Within HISS, Hf<sub>6</sub>Zr<sub>2</sub>C<sub>4</sub>N [C2/m] is found to have a calculated energy gap of 0.0 eV. A 2D slab of TaNi<sub>2</sub>Te<sub>2</sub> [Pnma] (2 layers) was studied in LDA, where its calculated energy gap equals 0.0 eV. A (001)-oriented surface of Fe<sub>8</sub>Co<sub>2</sub>Si [C2/m] (11.9 Å film) was studied in r²SCAN, where its calculated energy gap equals 0.0 eV. Within HSE06+D3(BJ), TaSn<sub>2</sub>S<sub>4</sub>Se<sub>2</sub> [Cm] is found to have a calculated energy gap of 0.0 eV. Bi<sub>3</sub>CuSiSe<sub>7</sub> [P6<sub>3</sub>] was studied in HSE12, where its calculated energy gap equals 2.2 eV. Within HSE06, a (10-10)-oriented film of MgCu<sub>3</sub>Zn<sub>2</sub> (about 11 Å thick) is found to have a calculated energy gap of 0.0 eV. Within HSEsol, a (10-10)-oriented surface of ZrRhAs [P-62m] (11.5 Å film) is found to have a calculated energy gap of 0.0 eV. Within HSE06, Mg<sub>3</sub>SnSSe<sub>3</sub> [Cm] is found to have a calculated energy gap of 1.4 eV.